Simulation summary

Within v2-sregTM, a neutral Pd-on-Ag antisite in La2Pd3AgP4 (P-4m2) (40-atom cell) is found to have a mean density of states in a window of roughly ±0.4 eV centred on E_F of 0.343 states/eV per atom.

a (010)-oriented Al1 Cl5 Y4 surface (No. 12) (5.6 Å thick) was studied in DFT-r2SCAN, where its γ_surf equals 0.72 J/m².